DFT results

Formula; Symmetry; Case; Method; Result
GaInN2; P3m1, trigonal; -1.5% [1-100] uniaxial strain; PET-MAD-S 1.6 (machine-learned potential); "E_strain 2.005 meV atom⁻¹; uniaxial stress σ (positive in tension) -3.076 GPa"
GeBiSbTe4; C2/m, monoclinic; -; PBE; "cell parameter a 26.93 Å; unit cell dimension b 4.343 Å; c-axis length 7.540 Å; volumetric mass density 6.911 g cm⁻³; average nearest-neighbor distance 2.990 Å; conventional unit-cell parameter β 95.29 degrees"